Tl₂GeSe₃ in P1̄, triclinic, missing Se atom (V(Se)), site multiplicity 2, Wyckoff letter i, coordinates 0.24, 0.78, 0.08 by HSE06 (remark: further charges may be stable; From another starting structure this defect rearranged the whole cell, so a lower form exists, its energies are upper limits, and its levels may be wrong) -> transition level (2+/0) above E_v 0.18 eV, transition level (2+/0) below E_c 1.41 eV
LuNbO₄ in P2/c, monoclinic, missing Lu atom (V(Lu)) by HSE06 -> double donor level (2+/+) above E_v 0.90 eV, double donor level (2+/+) below E_c 4.08 eV, donor level (+/0) above E_v 1.11 eV, donor ionization energy (+/0) 3.86 eV, acceptor ionization energy (0/−) 1.47 eV, acceptor level (0/−) below E_c 3.50 eV
Sr₂(CN₂)Cl₂ in C2/m, monoclinic, O on the N site (O(N)) by HSE06 (remark: further charges may be stable) -> transition level (+/−) above E_v 3.77 eV, transition level (+/−) below E_c 1.69 eV
B3 MgSe, Co on the Mg site (Co(Mg)) by HSE06 -> acceptor ionization energy (0/−) 3.42 eV, acceptor level (0/−) below E_c 0.24 eV
SrLaInO₄ in Pca2₁, orthorhombic, La-on-Sr antisite defect (La(Sr)) by HSE06 -> transition level (+/−) above E_v 4.15 eV, transition level (+/−) below E_c 0.15 eV
Mg₂InSbN₄ in Pmn2₁, orthorhombic, missing Sb atom (V(Sb)) by r²SCAN with HSE06 band edges (remark: further charges may be stable) -> triple donor level (3+/2+) above E_v 0.97 eV, triple donor level (3+/2+) below E_c 1.27 eV, double donor level (2+/+) above E_v 1.29 eV, double donor level (2+/+) below E_c 0.95 eV
AgAuO₂ in P2₁/c, monoclinic, Cl on the O site (Cl(O)) by r²SCAN with HSE06 band edges (remark: further charges may be stable) -> donor level (+/0) above E_v 1.57 eV, donor ionization energy (+/0) 0.24 eV
HfZrO₄ in Cmmm, orthorhombic, Ge on the Zr site (Ge(Zr)) by HSE06 -> double donor level (2+/+) above E_v 0.30 eV, double donor level (2+/+) below E_c 5.00 eV, donor level (+/0) above E_v 0.50 eV, donor ionization energy (+/0) 4.81 eV, transition level (0/2−) above E_v 3.84 eV, transition level (0/2−) below E_c 1.46 eV
Na₅Pr₄Si₄O₁₆F in I4̄, tetragonal, S on the F site (S(F)) by HSE06 (remark: further charges may be stable; 4f levels left out) -> transition level (3+/+) above E_v 1.57 eV, transition level (3+/+) below E_c 4.67 eV, transition level (+/−) above E_v 2.37 eV, transition level (+/−) below E_c 3.87 eV
WS2 in P-6m2, S on W's site, site 2h at 1/3 2/3 0.32 by r²SCAN+rVV10 with HSE06 band edges (remark: further charges may be stable) -> acceptor ionization energy (0/−) 0.92 eV, acceptor level (0/−) below E_c 0.76 eV, double acceptor level (−/2−) above E_v 1.31 eV, double acceptor level (−/2−) below E_c 0.37 eV
Ca₂ZrO₄ in Pbam, orthorhombic, Nb on the Zr site (Nb(Zr)) by r²SCAN with HSE06 band edges -> acceptor ionization energy (0/−) 5.09 eV, acceptor level (0/−) below E_c 0.38 eV
NdCuS₂ in P2₁/c, monoclinic, Cl on the S site (Cl(S)), atomic position 4e: 0.09, 0.73, 0.5 by r²SCAN with HSE06 band edges (remark: 4f levels left out) -> donor level (+/0) above E_v 2.05 eV, donor ionization energy (+/0) 0.02 eV
LaBi₃Te₆ in P2₁/m, monoclinic, F on the Te site (F(Te)), atomic position 2e: 0.97, 0.25, 0.11 by HSE06 -> transition level (+/−) above E_v 0.90 eV, transition level (+/−) below E_c 0.23 eV
CdZnTe2 in P3m1, Zn vacancy by HSE06 (remark: further charges may be stable) -> transition level (2+/0) above E_v 0.02 eV, transition level (2+/0) below E_c 1.67 eV
Sb₄(P₂Se₆)₃ in P2₁/c, monoclinic, F on the Se site (F(Se)), atomic position 4e: 0.16, 0.65, 0.11 by HSE06 -> transition level (+/−) above E_v 1.35 eV, transition level (+/−) below E_c 0.71 eV
RbNaZn2P2 in P-3m1, Pm on Na's site by DD-RSH-CAM (remark: further charges may be stable; 4f levels left out) -> double donor level (2+/+) above E_v 1.10 eV, double donor level (2+/+) below E_c 0.72 eV